Calculated properties

tetragonal GeHfO$_{4}$ in I4$_{1}$/a, no. 88 by G0W0@r2SCAN, before the exciton -> theoretical band gap by G0W0, before the exciton 6.86 eV
Ba4Ta2O9 in P63/m by G0W0@r2SCAN, before the exciton -> theoretical band gap by G0W0, before the exciton 6.09 eV
monoclinic BiIn$_{15}$O$_{40}$Pb$_{8}$ in Cm, no. 8 by G0W0@r2SCAN, before the exciton -> theoretical band gap by G0W0, before the exciton 1.07 eV
triclinic Li$_{4}$O$_{7}$P$_{2}$ in P$\bar{1}$, no. 2 by G0W0@r2SCAN, before the exciton -> theoretical band gap by G0W0, before the exciton 9.62 eV
monoclinic O$_{9}$P$_{2}$Te$_{2}$ in Cc, no. 9 by G0W0@r2SCAN, before the exciton -> theoretical band gap by G0W0, before the exciton 6.04 eV
rhombohedral As$_{2}$SeTe$_{2}$ in R$\bar{3}$m, no. 166 by G0W0@r2SCAN, before the exciton -> theoretical band gap by G0W0, before the exciton 0.62 eV
monoclinic O$_{9}$Sc$_{2}$Ti$_{3}$ in C2/m, no. 12 by G0W0@r2SCAN, before the exciton -> theoretical band gap by G0W0, before the exciton 3.18 eV
triclinic MgNa$_{6}$O$_{24}$P$_{4}$Si$_{2}$Ti$_{3}$ in P1, no. 1 by G0W0@r2SCAN, before the exciton -> theoretical band gap by G0W0, before the exciton 5.64 eV
cation-ordered wurtzite N$_{4}$WZn$_{3}$ by G0W0@r2SCAN, before the exciton -> theoretical band gap by G0W0, before the exciton 3.82 eV
monoclinic Lu$_{2}$O$_{4}$ in C2/m, no. 12 by G0W0@r2SCAN, before the exciton -> theoretical band gap by G0W0, before the exciton 6.43 eV
triclinic NaO$_{7}$RbSe$_{2}$ in P$\bar{1}$, no. 2 by G0W0@r2SCAN, before the exciton -> theoretical band gap by G0W0, before the exciton 7.08 eV
orthorhombic AlO$_{6}$Y$_{3}$ in Cmc2$_{1}$, no. 36 by G0W0@r2SCAN, before the exciton -> theoretical band gap by G0W0, before the exciton 6.74 eV
rhombohedral LuNaS$_{2}$ in R$\bar{3}$m, no. 166 by G0W0@r2SCAN, before the exciton -> theoretical band gap by G0W0, before the exciton 4.01 eV
benitoite-type BaO$_{9}$Si$_{4}$ by G0W0@r2SCAN, before the exciton -> theoretical band gap by G0W0, before the exciton 7.65 eV
Hf2N2S in P-3m1 by G0W0@r2SCAN, before the exciton -> theoretical band gap by G0W0, before the exciton 1.90 eV
Ba3In4O9 in R32 by G0W0@r2SCAN, before the exciton -> theoretical band gap by G0W0, before the exciton 3.41 eV
rutile TiO2 in P42/mnm by G0W0@r2SCAN, before the exciton -> theoretical band gap by G0W0, before the exciton 3.39 eV
CsIO3 in R3m by G0W0@r2SCAN, before the exciton -> theoretical band gap by G0W0, before the exciton 5.50 eV
tetragonal O$_{6}$SnTi$_{2}$ in P4$_{2}$/mnm, no. 136 by G0W0@r2SCAN, before the exciton -> theoretical band gap by G0W0, before the exciton 3.38 eV
monoclinic MgSe$_{3}$Zn$_{2}$ in Cc, no. 9 by G0W0@r2SCAN, before the exciton -> theoretical band gap by G0W0, before the exciton 3.20 eV
monoclinic As$_{2}$MoO$_{7}$ in P2$_{1}$/c, no. 14 by G0W0@r2SCAN, before the exciton -> theoretical band gap by G0W0, before the exciton 5.16 eV
monoclinic Bi$_{5}$NaO$_{18}$Ta$_{4}$ in Cm, no. 8 by G0W0@r2SCAN, before the exciton -> theoretical band gap by G0W0, before the exciton 4.56 eV
monoclinic Al$_{2}$CaO$_{4}$ in P2$_{1}$/m, no. 11 by G0W0@r2SCAN, before the exciton -> theoretical band gap by G0W0, before the exciton 8.23 eV
tetragonal SSe$_{2}$TeZn$_{4}$ in I$\bar{4}$2m, no. 121 by G0W0@r2SCAN, before the exciton -> theoretical band gap by G0W0, before the exciton 2.85 eV
LiNbO3-type MgO$_{3}$Sn by G0W0@r2SCAN, before the exciton -> theoretical band gap by G0W0, before the exciton 4.87 eV
orthorhombic LaO$_{4}$Ta in Pbcm, no. 57 by G0W0@r2SCAN, before the exciton -> theoretical band gap by G0W0, before the exciton 4.61 eV
hexagonal In$_{2}$P$_{2}$Sr in P6$_{3}$/mmc, no. 194 by G0W0@r2SCAN, before the exciton -> theoretical band gap by G0W0, before the exciton 1.12 eV
rhombohedral Mg$_{3}$O$_{6}$Te in R3, no. 146 by G0W0@r2SCAN, before the exciton -> theoretical band gap by G0W0, before the exciton 6.32 eV
monoclinic LuO$_{4}$Y in Cm, no. 8 by G0W0@r2SCAN, before the exciton -> theoretical band gap by G0W0, before the exciton 6.41 eV
hexagonal perovskite barium nickel trioxide by G0W0@r2SCAN, before the exciton -> theoretical band gap by G0W0, before the exciton 2.91 eV
monoclinic O$_{7}$Se$_{2}$Th in P2$_{1}$/c, no. 14 by G0W0@r2SCAN, before the exciton -> theoretical band gap by G0W0, before the exciton 7.37 eV
rhombohedral F$_{6}$MgPb in R$\bar{3}$, no. 148 by G0W0@r2SCAN, before the exciton -> theoretical band gap by G0W0, before the exciton 7.48 eV